[LAK on r²SCAN geometries] a-InGaZnO4 at a low density of 5.24 g/cm³, Ga atom (bonded to 4 O; 2.43 Å from the defect) at interstitial H (charge -1; as a hydroxyl; nearest metals Ga at 2.4 Å, Zn at 2.5 Å, Zn at 2.5 Å, In at 2.6 Å and In at 3.1 Å) (remark: such values missed their lab check; a learned potential made the glass; metals trap two of the electrons, and in HSE06 such forms are almost never as stable as charge +1; includes a lasting rearrangement of the glass): ⁷¹Ga quadrupolar coupling constant C_Q = 17.7 MHz
[LAK on r²SCAN geometries] amorphous InGaZnO_x (In/Ga/Zn molar ratio 5/1/6), Ga atom (bonded to 4 O at 1.82 to 1.86 Å), quenched sample no. 3, free of defects (remark: such values missed their lab check; a learned potential made the glass): ⁷¹Ga quadrupolar coupling constant C_Q = 11.8 MHz
[HSE06 on r²SCAN geometries] amorphous oxide of Ga and Zn in the atomic ratio 2:1, Ga atom (neighbours O at 1.87, 1.87, 1.98 and 2.12 Å; H at 1.73 Å; nearest metal Zn at 3.02 Å; 1.63 Å from the defect) at an O vacancy holding two H (charge +2; as one H on metal and a hydroxyl; the missing O was bonded to 3 Ga; nearest metals Ga at 1.6 Å, Ga at 2.0 Å, Ga at 2.3 Å, Zn at 3.1 Å and Ga at 3.2 Å) (remark: such values missed their lab check; a learned potential made the glass): ⁷¹Ga quadrupolar coupling constant C_Q = 12.7 MHz, asymmetry parameter η of the electric field gradient tensor = 0.69
[r2SCAN] amorphous InGaZnO_x (In/Ga/Zn molar ratio 1/4/1), Ga atom (neighbours O at 1.86, 1.86 and 1.88 Å; H at 1.60 Å; nearest metal Ga at 3.02 Å; 1.6 Å from the defect) at an O vacancy holding two H (charge 0; as two H on metals; the missing O was bonded to 3 Ga; nearest metals Ga at 1.8 Å, Ga at 2.0 Å, Ga at 2.4 Å, Ga at 2.8 Å and Zn at 3.2 Å) (remark: such values missed their lab check; a learned potential made the glass): ⁷¹Ga quadrupolar coupling constant C_Q = 18.2 MHz, asymmetry parameter η of the electric field gradient tensor = 0.77
[HSE06 on r²SCAN geometries] amorphous Ga-Zn oxide (Ga:Zn = 5:1), Ga atom (bonded to 5 O at 1.81 to 2.10 Å), defect-free, quenched sample 2 (remark: such values missed their lab check; a learned potential made the glass): ⁷¹Ga quadrupolar coupling constant C_Q = -19.6 MHz
[r2SCAN] glassy Ga2O3, Ga atom (bonded to 4 O; to 5 O without the defect; 2.26 Å from the defect) at an O vacancy (charge 0; the missing O was bonded to 4 Ga; nearest metals Ga at 1.5 Å, Ga at 1.8 Å, Ga at 2.3 Å, Ga at 2.3 Å and Ga at 3.4 Å) (remark: such values missed their lab check; a learned potential made the glass): ⁷¹Ga quadrupolar coupling constant C_Q = 19.2 MHz, asymmetry parameter η of the electric field gradient tensor = 0.57
[HSE06 on r²SCAN geometries] amorphous In-Ga-Zn oxide (In:Ga:Zn = 2:1:1), Ga atom (bonded to 5 O; 3.30 Å from the defect) at interstitial H (charge -1; as H on metal; nearest metals Zn at 1.7 Å, Zn at 1.8 Å, In at 2.1 Å, In at 3.1 Å and In at 3.3 Å) (remark: such values missed their lab check; a learned potential made the glass; usually not the lowest form at this charge): ⁷¹Ga quadrupolar coupling constant C_Q = 17.7 MHz
[r2SCAN] amorphous InGaZnO_x (In/Ga/Zn molar ratio 1/3/2), Ga atom (bonded to 5 O; 3.33 Å from the defect) at interstitial H (charge -1; as H on metal; nearest metals Ga at 1.6 Å, Zn at 1.8 Å, Ga at 3.0 Å, Ga at 3.3 Å and Zn at 3.4 Å) (remark: such values missed their lab check; a learned potential made the glass; usually not the lowest form at this charge): ⁷¹Ga quadrupolar coupling constant C_Q = -13.1 MHz, asymmetry parameter η of the electric field gradient tensor = 0.73
[LAK on r²SCAN geometries] amorphous oxide of In and Ga in the atomic ratio 1:5, Ga atom (bonded to 4 O at 1.83 to 1.86 Å) (the highest in coupling of 3 such), quenched sample no. 2, free of defects (remark: such values missed their lab check; a learned potential made the glass): ⁷¹Ga quadrupolar coupling constant C_Q = 21.3 MHz
[LAK on r²SCAN geometries] amorphous InGaZnO_x (In/Ga/Zn molar ratio 3/2/1), Ga atom (bonded to 4 O; 3.36 Å from the defect) at an O vacancy holding one H (charge +1; as H on metal; the missing O was bonded to 2 In and 2 Ga; nearest metals In at 2.0 Å, Ga at 2.3 Å, In at 2.3 Å, Ga at 2.4 Å and In at 2.9 Å) (remark: such values missed their lab check; a learned potential made the glass): ⁷¹Ga quadrupolar coupling constant C_Q = 24.5 MHz
[LAK on r²SCAN geometries] amorphous In-Ga-Zn oxide (In:Ga:Zn = 1:1:2), Ga atom (bonded to 4 O; 2.80 Å from the defect) at an O vacancy (charge +2; the missing O was bonded to 1 In, 1 Ga and 2 Zn; nearest metals Zn at 2.4 Å, In at 2.4 Å, Zn at 2.6 Å, Ga at 2.8 Å and Ga at 3.6 Å) (remark: such values missed their lab check; a learned potential made the glass; includes a lasting rearrangement of the glass): ⁷¹Ga quadrupolar coupling constant C_Q = 28.8 MHz
[HSE06 on r²SCAN geometries] amorphous In-Ga-Zn oxide (In:Ga:Zn = 2:2:1), Ga atom (bonded to 4 O; 2.32 Å from the defect) at interstitial H (charge +1; as a hydroxyl; nearest metals Ga at 2.3 Å, Ga at 2.4 Å, Ga at 2.6 Å, Zn at 2.7 Å and In at 2.7 Å) (remark: such values missed their lab check; a learned potential made the glass): ⁷¹Ga quadrupolar coupling constant C_Q = 19.8 MHz